formula & case & theory & remark & result \\
\hline
OH-terminated α-cristobalite SiO$_2$(101) bearing 4.9 single Si–OH groups per square nanometer & C atom (in a molecule with no bond to the surface; bonded to 2 O and C) of intact adsorbed acetic acid, at a coverage of 0.61/nm² & r2SCAN on r2SCAN+rVV10 geometries & less sure, as electrons probably drifted into a level that the hole pulls down & Bader charge of C (with the core hole, counting its charge) 0.50 e; adsorbate's gain of Bader electrons with the core hole (which overstates the charge transfer) 0.11 \\
bare amorphous InGaZnO4 & C atom (bonded to 3 C and Pt) of intact adsorbed Pt(MeCp)Me3, coverage 0.86 per nm² & PBEsol ΔSCF on r2SCAN+rVV10 geometries & its lab check passed, but had no case like this; one small patch, and a learned potential made the glass & core-level C 1s binding energy (from the vacuum level of the adsorbate-free surface, calibrated to one measured line) 291.07 eV \\
amorphous HfO2 with 6.7 OH per nm² & surface Hf atom (bonded to 5 O, and to F of the adsorbate; 1.3 Å below the adsorbate-free surface's top heavy atom) beside reacted F2 (split into 2 × F (on Hf)), coverage 0.84 per nm² & r2SCAN ΔSCF on r2SCAN+rVV10 geometries & its lab check passed, but had no case like this; one small patch, and a learned potential made the glass; its calibration, in a metal, may not carry over; other products may be lower; less sure for a transition metal in a compound & core-level Hf 4f7/2 binding energy (from the vacuum level of the adsorbate-free surface, calibrated to one measured line) 21.39 eV \\
gas-phase dissociation ZnH(NMe2) → ZnH + NMe2 & - & CCSD(T)//ωB97X-D3(BJ) & not checked against measurements & bond dissociation energy at 0 K 3.21 eV \\
bare Ru(0001) & (cyclopentadienyl)tris(dimethylamido)hafnium adsorbed on a full inhibitor layer of butylphosphonic acid (bound by BuPO3H2 → PC4H10O3* + ½ H2; 5.7 per nm²), 1.57 nm² cell & r2SCAN+rVV10 & not checked against measurements; the reference layer relaxed to a lower form & molecular adsorption energy (negative if bound) -0.64 eV \\